Formula & Space group & Theory & Remark & Mixing enthalpy with respect to R$\bar{3}$m Zr$_4$Ru and R$\bar{3}$m Nb$_4$Ru [meV/atom] \\
\hline
RuNb$_3$Zr & R3m & MS-PBEl & doubtful: it includes the strain energy of another functional's geometry & 76.91 \\
RuNb$_2$Zr$_2$ & R3m & LDA (VWN) & doubtful: it includes the strain energy of another functional's geometry & 53.04 \\